DFT results

We ran transition-state theory on HSE06-D3(BJ)//r2SCAN+rVV10 on the etch step (*Ge)SiCl3 + *Ge-Cl → *Ge-*Ge + SiCl4(g), where the two that stay were already bonded before the step (SiCl4 leaving, with a neighbour's Cl; once the site has reacted with 2 HCl) on Si0.5Ge0.5(100)-(2×1), with one Cl on each dimer atom (at the Si that starts bonded to Cl at 2.03, Cl at 2.03, Cl at 2.04 and Ge at 2.43 Å, whose 2.43 Å bond breaks, 1.22 nm² cell) (remark: r2SCAN+rVV10 missed its lab check on barriers; includes the strain of a crowded layer; one random arrangement of the alloy) and found that its common logarithm of the barrier-crossing rate coefficient in s⁻¹ at 25 °C is -7.6, its common logarithm of the barrier-crossing rate coefficient in s⁻¹ at 250 °C is 1.3 and its common logarithm of the barrier-crossing rate coefficient in s⁻¹ at 600 °C is 6.0.

When the gas-phase dissociative ionization e⁻ + Si(nBu)Cl3 → SiCl3 + nBu⁺ (rearranged) + 2 e⁻ is calculated with PBE0-D3(BJ)//ωB97X-D3(BJ) (remark: not checked against measurements), the thermochemical threshold E<sub>th</sub>(0 K) is 10.78 eV.

When one Xe atom in a-C:H network whose H atomic fraction is 36% (represented by C<sub>96</sub>H<sub>54</sub>) (bottleneck of one simulation box, all-C ring of size 17, nearest atom of the unperturbed glass 1.47 Å from the center, minimum guest–host separation r(Xe···H) = 2.27 Å) is calculated with r2SCAN+rVV10 (remark: the glass is a bond-switching model), the site-to-site jump distance across the barrier is 7.6 Å, the maximum net displacement of a glass atom in the jump over the barrier is 1.5 Å, the diffusion barrier of that individual hop from its less stable site, with coarser settings is 3.01 eV and the activation energy for that single hop out of the deeper well (coarser computational settings) is 3.92 eV.

We ran DD-r2SCAN on the vacancy-nitrogen pair (V<sub>Y</sub>–N<sub>O</sub>) in cubic yttrium sesquioxide (ground-state structure at each charge state q) (remark: not checked against measurements) and found that its V<sub>rel</sub> (q = 0) is 4.2 Å³.

We ran PBEsol on the band of the symmetric C-H stretch of CH3 bonded to Si (one mode per cell) at the reacting site after the step SiH3CH3(g) → SiH2CH3* + H* (at neighbouring atoms of two dimers in one row (bare Si and bare Ge)) on clean Si(001)-2×1 (2.4 nm² cell) (remark: the product may have lower forms) and found that its harmonic vibrational frequency is 2939 cm-1.

When adsorption structure of SiH<sub>3</sub> on unterminated cubic TaN(100), distorted (molecular adsorption, coverage 0.65 nm⁻²) is calculated with vdW-DF2 (remark: the thin slab distorts; the surface is metastable, as it has a lower form; at best metastable, as a reacted form is lower in r2SCAN+rVV10), the min. d(Si–Ta), adsorbate Si to surface Ta is 2.65 Å.

When a carbon substitutional on oxygen in α-quartz silicon(IV) oxide (space group #154) (M<sub>tot</sub> = 0 μ_B at q = +2, M<sub>tot</sub> = 1 μ_B at q = +1) is calculated with HSE06 (remark: one charge is never the lowest (negative U); such values missed their lab check), the Franck–Condon relaxation energy in charge state +2 after a vertical transition from charge state +1 is 1.53 eV, the Huang–Rhys factor S for relaxation in charge state +2 from the geometry of charge state +1 is 23, the effective vibrational energy ħΩ of the charge +2 state along the +2/+1 configuration coordinate is 59 meV, the Franck–Condon relaxation energy in charge state +1 after a vertical transition from charge state +2 is 1.56 eV, the Huang–Rhys factor S for relaxation in charge state +1 from the geometry of charge state +2 is 23 and the effective vibrational energy ħΩ of the charge +1 state along the +2/+1 configuration coordinate is 61 meV.

When a carbon monovacancy in 3C-carborundum (3C polytype, charge +1, spin 1/2, about Cs symmetry, nucleus: Si with 4 C at 1.87 to 1.88 Å, 4.5 Å from the atom with the most spin, mean of 4 alike) is calculated with r2SCAN on HSE06 geometries, the local spin population from Voronoi analysis is 0.004 electrons.

We ran LAK on r2SCAN geometries on an O atom (bonded to 3 In and 1 Zn; 3.26 Å from the defect) at an O vacancy (charge +2; the missing O was bonded to 3 In and 1 Zn; nearest metals In at 2.3 Å, Zn at 2.5 Å, In at 2.7 Å, In at 3.2 Å and In at 3.3 Å) in amorphous ternary oxide containing indium and zinc in a mole ratio of 1 to 2 (remark: such values missed their lab check; a learned potential made the glass) and found that its ¹⁷O quadrupole coupling constant (C_Q) is 1.86 MHz.

We ran r2SCAN-D4//ωB97X-D3(BJ) on gaseous Mo(N(CH3)2)3(SiH3) (remark: a ground state's spin is unsure) and found that its singlet–triplet gap (E<sub>S</sub> − E<sub>T</sub>) is 5.7 kJ/mol.

When the gas-phase dissociation Fe(acac) → Fe + acac (acac: acetylacetonato) is calculated with PBE0-D3(BJ)//ωB97X-D3(BJ) (remark: not checked against measurements; a ground state's spin is unsure), the energy required to break the bond at T = 0 K is 3.53 eV.

When a free-standing (110) film of 8 cation layers cut from monoclinic (P21/c) ZrO2 (with 1 × (O replaced by 2 Cl) on each face per 39 Å² cell) is calculated with r2SCAN+rVV10 (remark: not checked against measurements), the percent change in the distance between cation planes 1 and 2 with respect to the bulk (counting inward from each surface and averaging the two) is -4.1 %, the percent change in the distance between cation planes 2 and 3 with respect to the bulk (counting inward from each surface and averaging the two) is 1.9 %, the percent change in the distance between cation planes 3 and 4 with respect to the bulk (counting inward from each surface and averaging the two) is -0.8 % and the percent change in the distance between cation planes 4 and 5 with respect to the bulk (counting inward from each surface and averaging the two) is 0.7 %.

When wurtzite-structure AlN with 16.7% of its cation sites occupied by Lu ((0001) epitaxial film, +3% biaxial strain, alloy modeled by one Al<sub>40</sub>Lu<sub>8</sub>N<sub>48</sub> SQS, polarization reversal of 48 formula units along the lowest path found without constraints) is calculated with HSE06 on r2SCAN+rVV10 geometries (remark: not checked against measurements), the transition-state energy for polarization switching, relative to the initial polar state is 59.4 meV per formula unit.

We ran optB88-vdW//r2SCAN+rVV10 on the reaction [C5H9O2]* + HfCp(NMe2)3 → NMe2* + [C5H9O2]Hf(C5H5)(NMe2)2* (HfCp(NMe2)3 = (cyclopentadienyl)tris(dimethylamido)hafnium) at a full inhibitor layer of pivalic acid (bound by tBuCOOH + OH* → C5H9O2* + H2O; 3.3 per nm²) on amorphous HfO2 with 6.7 OH per nm² (1.19 nm² cell) (remark: not checked against measurements; from a constrained structure, not a true saddle; one patch of a glass that a learned potential made) and found that its apparent barrier (transition state vs. separated reactants) is 2.01 eV and its E<sub>a</sub> from the adsorbed state is 2.94 eV.

We ran rev-vdW-DF2//r2SCAN+rVV10 on the reaction Cl(g) → Cl(surface) on Cl-adsorbed AlN(10-10) (θ = 13.0 Cl/nm², initially adsorbate-free surface) (0.93 nm^2 surface supercell) (remark: not checked against measurements; a rebuilt layer, which a real surface needn't reach) and found that its integral reaction energy at this coverage, averaged from zero coverage is -2.59 eV.

We ran transition-state theory on r2SCAN+rVV10 on the reaction C2H3O2* + H2 → AcOH + H* at a full inhibitor layer of acetic acid (bound by AcOH + OH* → C2H3O2* + H2O; 5.4 per nm²) on OH-terminated amorphous Al<sub>2</sub>O<sub>3</sub> (7.2 OH nm⁻²) (1.11 nm² supercell, gas pressure 10 Pa) (remark: this method missed its lab check on layers' densities and losses; one patch of a glass that a learned potential made; the reference surface relaxed to a lower form; the slab has a lower form) and found that its log10 γ (γ = reaction probability per collision) at 250 °C is -16.9.

We ran a collision-limit estimate on r2SCAN-D4//PBE0-D3(BJ) on the gas-phase reaction AsH2(NCO) → AsH2 + NCO (remark: not checked against measurements) and found that its upper bound on log10(k∞/s⁻¹) at 200 °C is -15.1, its upper bound on log10(k∞/s⁻¹) at 300 °C is -9.3 and its upper bound on log10(k∞/s⁻¹) at 400 °C is -5.3.

When the process Ti(NH)F<sub>2</sub>(a) → Ti(HF)NF(a) at the N/Ti-terminated TiN(100) surface is calculated with r2SCAN+rVV10//rev-vdW-DF2 (remark: this method puts whole depositions too far uphill), the reaction energy relative to isolated adsorbed species, without coadsorbate interactions is 2.63 eV.

We ran PBEsol on rescaled r2SCAN geometries (VASP) on In-site Y at the (111) ISF in InP (indium monophosphide) (space group #216) (0 charge state, referenced to the corresponding site in the bulk) (remark: not checked against measurements) and found that its relative energy of the site with local hexagonal stacking 0.4 Å from the fault midplane on the cation-face side is -0.097 eV and its site energy at 3.0 Å from the fault center toward the anion face (hexagonal stacking) is -0.056 eV.

When an In atom (neighbours O at 2.07, 2.11, 2.16 and 2.21 Å; H at 1.80 Å; nearest metal Ga at 3.03 Å; 1.6 Å from the defect) at an O vacancy holding two H (charge +2; as one H on metal and a hydroxyl; the missing O was bonded to 2 In, 1 Ga and 1 Zn; nearest metals In at 1.6 Å, Ga at 2.4 Å, In at 2.5 Å, Zn at 2.8 Å and In at 3.7 Å) in non-crystalline In–Ga–Zn oxide with [In]:[Ga]:[Zn] = 4:1:1 is calculated with HSE06 ΔSCF on r2SCAN geometries (remark: not checked against measurements; a learned potential made the glass; without the cell's charged background, about 0.2 eV higher per unit of positive charge), the indium 3d core-level binding energy minus its mean value in the film without defects is 0.07 eV.

When Mn at the (10-12)[1-210] symmetric tilt grain boundary in hcp Ru (one solute atom per 0.69 nm²) is calculated with r2SCAN (remark: only its sign was checked against measurements), the solute-induced change in the work of separation per solute atom in the Rice-Wang model, solute staying where cleavage leaves it (negative = embrittling) is -0.21 eV and the ΔW<sub>sep</sub> per unit area, no solute redistribution after cleavage is -0.05 J m-2.

We ran r2SCAN on an N vacancy with added 2 H near the interface of Si3N4 on Si(001) (0.1 Å deep in Si, measured from interface 1) (remark: one site in one model; not checked against measurements) and found that its binding energy (positive if bound) relative to 2 separate atoms of interstitial H 4.3 Å into the amorphous Si3N4 (Fermi level at the VBM of Si) is 1.14 eV, its binding energy (positive if bound) relative to 2 separate atoms of interstitial H 4.3 Å into the amorphous Si3N4 (Fermi level at mid-gap of Si) is 1.77 eV and its binding energy (positive if bound) relative to 2 separate atoms of interstitial H 4.3 Å into the amorphous Si3N4 (Fermi level at the CBM of Si) is 2.33 eV.

When an O atom (bonded to 2 In and 2 Zn; 2.82 Å from the defect) at an O vacancy holding one H (charge +1; as H on metal; the missing O was bonded to 2 In and 1 Zn; nearest metals Zn at 1.8 Å, In at 2.0 Å, In at 2.3 Å, In at 3.3 Å and Zn at 3.5 Å) in non-crystalline In–Ga–Zn oxide with [In]:[Ga]:[Zn] = 2:1:3 is calculated with r2SCAN (remark: not checked against measurements; a learned potential made the glass; without the cell's charged background, about 0.2 eV higher per unit of positive charge; with the core hole its sign may differ), the initial-state O 1s core-level binding energy shift relative to the O average in the defect-free film is 0.06 eV and the initial-state chemical shift of the O 1s XPS binding energy from the same atom's defect-free value is 0.21 eV.

When the gas-phase dissociative electron attachment e⁻ + MoO2(Me-amd)2 → MoO2(Me-amd) + Me-amd⁻ (Me-amd: N,N'-dimethylacetamidinato) is calculated with ωB97M-V//ωB97X-D3(BJ) (remark: not checked against measurements), the thermochemical threshold E<sub>th</sub>(0 K) is 1.07 eV.